β-Si3N4 (0001) with surface densities of 6.0 nm⁻² for NH2 and 6.0 nm⁻² for NH, adsorbed product of the step N-H* + BCl3 → N-BCl2* + HCl, surface coverage 0.67 nm⁻² by r²SCAN on r²SCAN+rVV10 geometries (remark: the product may have lower forms) -> ΔE_vac relative to the adsorbate-free surface 0.67 eV
amorphous Al2O3 with 7.2 OH groups/nm², intact adsorbed acetic acid, surface coverage 0.90 nm⁻² by r²SCAN on r²SCAN+rVV10 geometries (remark: one small patch, and a learned potential made the glass; the surface is metastable, as it has a lower form) -> ΔE_vac relative to the adsorbate-free surface -0.57 eV
α-cristobalite SiO2(101) slab with single (Q3) silanols at a coverage of 4.9 nm⁻², adsorbed product of the step O-GaMe2* + O3 → O-GaMe(CH2-OOOH)* (earlier: GaMe3 binds at O-H and loses Me as CH4), surface coverage 0.61 nm⁻² by r²SCAN on r²SCAN+rVV10 geometries (remark: the product may have lower forms) -> ΔE_vac relative to the adsorbate-free surface 0.04 eV
H–Si(100)(2×1) with one Si–H bond per dimer atom, adsorbed product of the step Si-H* + Si(nPr)Cl3 → Si-Si(nPr)Cl2* + HCl, surface coverage 0.85 nm⁻² by r²SCAN on r²SCAN+rVV10 geometries (remark: the product may have lower forms) -> ΔE_vac relative to the adsorbate-free surface 0.08 eV
amorphous HfO2 with 6.7 OH groups/nm², intact adsorbed SiMe2(NMe2)2, surface coverage 0.84 nm⁻² by r²SCAN on r²SCAN+rVV10 geometries (remark: one small patch, and a learned potential made the glass) -> ΔE_vac relative to the adsorbate-free surface -0.33 eV
bare a-InGaZnO4, reacted ClF3 (split into ClF2 (on In and O) and F (on Zn)), surface coverage 0.86 nm⁻² by r²SCAN on r²SCAN+rVV10 geometries (remark: one small patch, and a learned potential made the glass; other products may be lower) -> ΔE_vac relative to the adsorbate-free surface -0.36 eV
(2×1)-reconstructed Si0.5Ge0.5(100) with each dimer atom capped by a single H, reacted SF6 (split into F4S (with no bond to the surface) and 2 × F (on Si)), surface coverage 0.82 nm⁻² by r²SCAN on r²SCAN+rVV10 geometries (remark: one random arrangement of the alloy; other products may be lower) -> ΔE_vac relative to the adsorbate-free surface 0.29 eV
clean monoclinic ZrO2(-111) slab, reacted HBr (split into Br (on Zr) and H (on O)), surface coverage 0.75 nm⁻² by r²SCAN on r²SCAN+rVV10 geometries (remark: other products may be lower) -> ΔE_vac relative to the adsorbate-free surface 0.19 eV